Simulation summary

Within r²SCAN, C1 Zr1 (P6/mmm) (at the lattice parameters of ZrO) is found to have a lowest optical phonon at the zone centre (negative if imaginary) of 97.84 cm⁻¹. Pt3 Rh1 (Pm-3m) (at 2 gigapascals) was studied in vdW-DF-C09 (remark: doubtful), where its mean Fermi velocity equals 3.165 10⁵ m/s. Within PBEsol, monoclinic AgCNS (at 8 gigapascals) is found to have a longest distance from C to its first shell of neighbours of 1.169 Å and a change in volume of -18.56 %. Cu1 Hf3 Ru2 (P4/mmm) was studied in r²SCAN, where its energy of formation equals -0.6 eV per atom.